We ran DFT (PBEsol) on B substituting for Al (site 2 of 4) in InGaAl4As6 [Pm] (1 in 16) and found that its substitution energy is 1.9 eV.
When a germanium-on-boron substitution (Ge_B) (next to 2 P and 2 Sb) in B4P2AsSb [Pmm2] (1 out of 16) is calculated with DFT (r2SCAN), the substitution energy is 2.6 eV.
We ran DFT (r2SCAN) on Pt substituting for Cu in VAu6Cu [Pmmm] (1 in 4) and found that its substitution energy is 0.1 eV.
We ran MACE-MPA-0 (machine-learned potential) on an indium-on-zinc substitution (In_Zn) (site 5 of 7) in ordered Cd0.125Zn0.875Te [P3m1] (1 out of 21) and found that its substitution energy is 0.5 eV.
When a silver-on-sodium substitution (Ag_Na) (site 1 of 2) in Na2PbCdCl6 (sodium lead cadmium chloride) [R3] (1 out of 8) is calculated with DFT (r2SCAN), the substitution energy is 2.9 eV.
When a germanium-on-sulfur substitution (Ge_S) in 2H-WS2 (1 out of 16) is calculated with MACE-MPA-0 (machine-learned potential) (remark: doubtful: it includes the strain energy of another functional's geometry), the substitution energy is 2.8 eV.
When As substituting for Si (5-fold site) in Ca2Pt7GaSi3 [I-4m2] (1 in 6) is calculated with DFT (PBEsol), the substitution energy is 1.0 eV.
When a vanadium-on-molybdenum substitution (site 2 of 2) in Ca3MoO6 (calcium molybdenum oxide) [R-3] (1 out of 4) is calculated with r²SCAN+rVV10, the substitution energy is 1.6 eV.
We ran DFT (LDA) on Sn substituting for As (site 3 of 6) in In2GaAs3 [Pm] (1 in 12) (remark: doubtful: it includes the strain energy of another functional's geometry) and found that its substitution energy is 1.3 eV.
We ran PET-OMat-S (machine-learned potential) on an arsenic-on-germanium substitution (As_Ge) in Zr3Ti3Ge2Si [P31m] (1 out of 12) and found that its substitution energy is -0.8 eV.
When Ta substituting for Nb in Y2NbIr3 [P63/mmc] (1 in 6) is calculated with rVV10 (remark: doubtful: it includes the strain energy of another functional's geometry), the substitution energy is -0.2 eV.
We ran vdW-DF3-opt2 on a mercury-on-indium substitution (Hg_In) in MgHf4InC2 (magnesium hafnium indium carbide) [P-6m2] (1 out of 4) (remark: doubtful: it includes the strain energy of another functional's geometry) and found that its substitution energy is 0.3 eV.